Computed values

Q: What does r2SCAN give for oxygen substituting for nitrogen (next to 6 Ta) in Ta2NbN3 in Amm2 (16.7% O)?
A: The density of states within about 0.4 eV of the Fermi energy is 0.273 states/eV per atom.

Task: estimate the HSE12 result for BaPtCu in P-6m2.
Answer: density of states within about 0.4 eV of the Fermi energy 0.272 states/eV per atom

Task: estimate the HSE06 result for ZrTi3V2C6 in C2/m.
Answer: density of states within about 0.4 eV of the Fermi energy 0.273 states/eV per atom

Task: estimate the LDA result for a neutral missing chlorine atom in a sheet of RuTlOCl4 (28-atom cell).
Answer: density of states within about 0.4 eV of the Fermi energy 0.501 states/eV per atom

Task: estimate the LDA result for Ti6Ir7Al16 in Fm-3m (remark: doubtful).
Answer: density of states within about 0.4 eV of the Fermi energy 0.535 states/eV per atom

Task: estimate the PBEsol result for a neutral Y interstitial in Y8C3NS4 in R-3m (32-atom cell).
Answer: density of states within about 0.4 eV of the Fermi energy 0.232 states/eV per atom

Q: What does TASK give for SnPbSi6C4Ge4 in Amm2?
A: The density of states within about 0.4 eV of the Fermi energy is 0.208 states/eV per atom.

Q: What does PBEsol give for Y2SbTe in R-3m?
A: The density of states within about 0.4 eV of the Fermi energy is 0.393 states/eV per atom.